DD-RSH-CAM predicts that C-site Al in 3C-SiC (F$\bar{4}$3m) has a nearest-neighbour Al–C distance, charge state +5 of 1.97 Å, a displacement of Al from the lattice site in charge state +5 of 1.61 Å, a nearest-neighbour Al–C distance, charge state +4 of 2.01 Å, a displacement of Al from the lattice site in charge state +4 of 1.53 Å, a nearest-neighbour Al–C distance, charge state +3 of 2.05 Å and a displacement of Al from the lattice site in charge state +3 of 1.42 Å.